Calculated properties

According to r²SCAN+rVV10, CsAgHBr3 (space group C2/m, No. 12) has a nearest neighbours (H–Br) of 1.46 Å, a nearest neighbours (Ag–Br) of 2.46 Å and a nearest neighbours (Cs–Br) of 3.59 Å.

According to r²SCAN+rVV10, NaPb2LaI8 (space group P2/m, No. 10) has a nearest neighbours (Pb–I) of 3.13 Å, a nearest neighbours (La–I) of 3.16 Å and a nearest neighbours (Na–I) of 3.16 Å.